TiMnFePt [Pmmm] | MACE-MPA-0 (machine-learned potential) (remark: doubtful: it relaxed to a cell whose proportions differ from the given one's by over 8%) | softest optical mode frequency at q = 0 (negative if unstable): 138.9 cm⁻¹
Bi2C15O15W3 [P-1, triclinic], at 0.5 GPa | rVV10 (remark: doubtful: the cell isn't fully relaxed) | softest optical mode frequency at q = 0 (negative if unstable): 17.15 cm⁻¹
Fe2Ni9Pt [P4/mmm, tetragonal] | MACE-MPA-0 (machine-learned potential) | softest optical mode frequency at q = 0 (negative if unstable): 91.33 cm⁻¹
HfO8TiZr2 [C222, orthorhombic] | DFT-PBEsol | softest optical mode frequency at q = 0 (negative if unstable): 93.47 cm⁻¹ | orientationally averaged electronic relative permittivity εr,∞: 4.873 | orientationally averaged refractive index in the long-wavelength limit: 2.207
B4Cr2GaV [Pmmm, orthorhombic] | SevenNet-l3i5 (machine-learned potential) | softest optical mode frequency at q = 0 (negative if unstable): 131.6 cm⁻¹
Al5PdY [P4/mmm, tetragonal] | HISS+SOC | softest optical mode frequency at q = 0 (negative if unstable): 139.4 cm⁻¹
CCuNO [Pm, monoclinic] | rev-vdW-DF2 | softest optical mode frequency at q = 0 (negative if unstable): 45.85 cm⁻¹ | onset of the high-absorption region (α ≥ 10/μm): 1.971 eV | reflectance at 589 nm: 29.43 % | refractive index n (λ = 589 nm): 3.207 | extinction coefficient at 589 nm: 0.691 | refractive index n (λ = 193 nm): 1.259
Al2CuRu [P4/mmm, tetragonal] | DFT (r2SCAN) | softest optical mode frequency at q = 0 (negative if unstable): 146.2 cm⁻¹
SrRhO6I [P312] | SevenNet-0+D3(BJ) (machine-learned potential) | softest optical mode frequency at q = 0 (negative if unstable): 112.9 cm⁻¹
BaCuF2O2Sr [Cmcm, orthorhombic] | DFT-PBEsol | softest optical mode frequency at q = 0 (negative if unstable): 96.39 cm⁻¹
GeSi5Ta3 [C2, monoclinic] | PET-MAD-S 1.6 (machine-learned potential) | softest optical mode frequency at q = 0 (negative if unstable): 119.8 cm⁻¹
MgO3V [Cmcm, orthorhombic] | MACE-MPA-0 (machine-learned potential) | softest optical mode frequency at q = 0 (negative if unstable): 98.80 cm⁻¹